DFT results

[rev-vdW-DF2] unmodified tungsten (110), ordered monolayer of the carboxylic acid C12H24O2 (R-COOH → RCOO* + ½ H2, R = undecyl), 2-molecule cell, 4.04 molecules/nm² (remark: not checked against measurements): grafting energy per molecule from the vapour onto the ungrafted surface (favourable when negative) = -2.94 eV, area-normalized reaction energy with respect to the uncoated substrate and the vapor (negative values favorable) = -11.9 eV/nm², surface work function prior to functionalisation = 5.12 eV
[rev-vdW-DF2] α-cristobalite SiO2(101) surface with 4.9 single silanol groups per nm², ordered monolayer of the aminosilane C12H29NSi (O-H* + R-SiMe2(NMe2) → O-SiMe2R* + HNMe2, R = octyl), 2-molecule cell, 2.45 molecules/nm² (remark: not checked against measurements): grafting energy per molecule from the vapour onto the ungrafted surface (favourable when negative) = -1.31 eV, area-normalized reaction energy with respect to the uncoated substrate and the vapor (negative values favorable) = -3.2 eV/nm²
[r²SCAN+rVV10 on rev-vdW-DF2 geometries] unmodified copper (111), ordered monolayer of the thiol C8H18S (R-SH → RS* + ½ H2, R = octyl), 1-molecule cell, 4.55 molecules/nm² (remark: not checked against measurements; without the metal adatoms that real thiolates bind): grafting energy per molecule from the vapour onto the ungrafted surface (favourable when negative) = -1.91 eV
[optB88-vdW on rev-vdW-DF2 geometries] bare α-Al2O3(0001), ordered monolayer of the thiol C11H24S (R-SH → RS* + H*, R = undecyl, H* on a surface anion), 5.11 molecules per nm², 1 per cell (remark: not checked against measurements): grafting energy per molecule from the vapour onto the ungrafted surface (favourable when negative) = -2.66 eV
[BEEF-vdW on rev-vdW-DF2 geometries] bare TiN(100) surface, ordered monolayer of the phosphonic acid C12H27O3P (R-PO(OH)2 → RPO3H* + ½ H2, R = dodecyl), 2-molecule cell, 4.48 molecules/nm² (remark: not checked against measurements): grafting energy per molecule from the vapour onto the ungrafted surface (favourable when negative) = -3.36 eV, surface work function prior to functionalisation = 3.14 eV
[r²SCAN+rVV10 on rev-vdW-DF2 geometries] bare Co(0001), ordered monolayer of the carboxylic acid C5H10O2 (R-COOH → RCOO* + ½ H2, R = butyl), 3.81 molecules per nm², 1 per cell (remark: not checked against measurements): grafting energy per molecule from the vapour onto the ungrafted surface (favourable when negative) = -1.37 eV, surface work function prior to functionalisation = 5.12 eV
[rev-vdW-DF2] unmodified gold (111), ordered monolayer of the thiol C2H6S (R-SH → RS* + ½ H2, R = ethyl), 2-molecule cell, 5.49 molecules/nm² (remark: not checked against measurements; without the metal adatoms that real thiolates bind; without the herringbone reconstruction): grafting energy per molecule from the vapour onto the ungrafted surface (favourable when negative) = -0.54 eV, area-normalized reaction energy with respect to the uncoated substrate and the vapor (negative values favorable) = -3.0 eV/nm²
[BEEF-vdW on rev-vdW-DF2 geometries] bare rutile TiO2(110), ordered monolayer of the thiol C8H18S (R-SH → RS* + H*, R = octyl, H* on a surface anion), 2-molecule cell, 3.49 molecules/nm² (remark: not checked against measurements; sensitive to the slab's thickness; protons moved, so the layer isn't quite the equation's product): grafting energy per molecule from the vapour onto the ungrafted surface (favourable when negative) = -0.84 eV
[optB88-vdW on rev-vdW-DF2 geometries] unmodified silver (111), ordered monolayer of the phosphonic acid C10H6F17O3P (R-PO(OH)2 → RPO3H* + ½ H2, R = 1H,1H,2H,2H-perfluorodecyl), 1-molecule cell, 2.78 molecules/nm² (remark: not checked against measurements): grafting energy per molecule from the vapour onto the ungrafted surface (favourable when negative) = -2.32 eV
[optB88-vdW on rev-vdW-DF2 geometries] bare Pt(111), ordered monolayer of the thiol C12H26S (R-SH → RS* + ½ H2, R = dodecyl), 3.75 molecules per nm², 1 per cell (remark: not checked against measurements): grafting energy per molecule from the vapour onto the ungrafted surface (favourable when negative) = -2.87 eV
[optB88-vdW on rev-vdW-DF2 geometries] pristine m-WO3(001), ordered monolayer of the thiol C6H6S (R-SH → RS* + H*, R = phenyl, H* on a surface anion), 1-molecule cell, 1.84 molecules/nm² (remark: not checked against measurements; protons moved, so the layer isn't quite the equation's product): grafting energy per molecule from the vapour onto the ungrafted surface (favourable when negative) = -1.25 eV
[rev-vdW-DF2] bare monoclinic HfO2(001), ordered monolayer of the sulfonic acid C12H26O3S (R-SO3H → RSO3* + H*, R = dodecyl, H* on a surface anion), 3.79 molecules per nm², 1 per cell (remark: not checked against measurements): grafting energy per molecule from the vapour onto the ungrafted surface (favourable when negative) = -3.79 eV, area-normalized reaction energy with respect to the uncoated substrate and the vapor (negative values favorable) = -14.4 eV/nm²
[rev-vdW-DF2] bare Ru(0001), ordered monolayer of the thiol C12H23F3S (R-SH → RS* + ½ H2, R = 12,12,12-trifluorododecyl), 3.97 molecules per nm², 1 per cell (remark: not checked against measurements): grafting energy per molecule from the vapour onto the ungrafted surface (favourable when negative) = -3.10 eV, area-normalized reaction energy with respect to the uncoated substrate and the vapor (negative values favorable) = -12.3 eV/nm², surface work function prior to functionalisation = 5.34 eV
[BEEF-vdW on rev-vdW-DF2 geometries] β-Si3N4(0001) substrate with 6.0 OH sites/nm² and 6.0 NH sites/nm², ordered monolayer of the silanetriol C2H8O3Si (O-H* + R-Si(OH)3 → O-Si(OH)2R* + H2O, R = ethyl), 2-molecule cell, 4 molecules/nm² (remark: not checked against measurements; the silanes aren't cross-linked): grafting energy per molecule from the vapour onto the ungrafted surface (favourable when negative) = -0.39 eV
[rev-vdW-DF2] unmodified molybdenum (110), ordered monolayer of the amine C8H19N (R-NH2 → RNH2*, R = octyl), 2-molecule cell, 4.09 molecules/nm² (remark: not checked against measurements): grafting energy per molecule from the vapour onto the ungrafted surface (favourable when negative) = -1.64 eV, area-normalized reaction energy with respect to the uncoated substrate and the vapor (negative values favorable) = -6.7 eV/nm², surface work function prior to functionalisation = 4.84 eV
[rev-vdW-DF2] Ge(100)-(2×1):H with one H per dimer Ge, ordered monolayer of the alkene C8H8 (Ge-H* + R-CH=CH2 → Ge-CH2CH2R*, R = phenyl), 2-molecule cell, 3.13 molecules/nm² (remark: not checked against measurements): grafting energy per molecule from the vapour onto the ungrafted surface (favourable when negative) = -1.47 eV, area-normalized reaction energy with respect to the uncoated substrate and the vapor (negative values favorable) = -4.6 eV/nm²
[r²SCAN+rVV10 on rev-vdW-DF2 geometries] bare Cu2O(111) surface, ordered monolayer of the amine C12H27N (R-NH2 → RNH2*, R = dodecyl), 3-molecule cell, 4.84 molecules/nm² (remark: not checked against measurements; a non-stoichiometric surface may be more stable; not every molecule is bonded to the surface; includes a rearrangement of the surface): grafting energy per molecule from the vapour onto the ungrafted surface (favourable when negative) = -2.32 eV
[rev-vdW-DF2] Si(111), with one H on each top Si atom, ordered monolayer of the alkene C14H12 (Si-H* + R-CH=CH2 → Si-CH2CH2R*, R = biphenyl-4-yl), 3.91 molecules per nm², 2 per cell (remark: not checked against measurements): grafting energy per molecule from the vapour onto the ungrafted surface (favourable when negative) = -2.04 eV, area-normalized reaction energy with respect to the uncoated substrate and the vapor (negative values favorable) = -8.0 eV/nm²
[optB88-vdW on rev-vdW-DF2 geometries] bare rutile SnO2(110), ordered monolayer of the phosphonic acid C18H39O3P (R-PO(OH)2 → RPO3H* + H*, R = octadecyl, H* on a surface anion), 4.66 molecules per nm², 2 per cell (remark: not checked against measurements; sensitive to the slab's thickness; not every molecule is bonded to the surface; protons moved, so the layer isn't quite the equation's product): grafting energy per molecule from the vapour onto the ungrafted surface (favourable when negative) = -4.76 eV
[BEEF-vdW on rev-vdW-DF2 geometries] bare wurtzite ZnO(10-10), ordered monolayer of the phosphonic acid C18H39O3P (R-PO(OH)2 → RPO3H* + H*, R = octadecyl, H* on a surface anion), 2-molecule cell, 2.39 molecules/nm² (remark: not checked against measurements; protons moved, so the layer isn't quite the equation's product): grafting energy per molecule from the vapour onto the ungrafted surface (favourable when negative) = -4.15 eV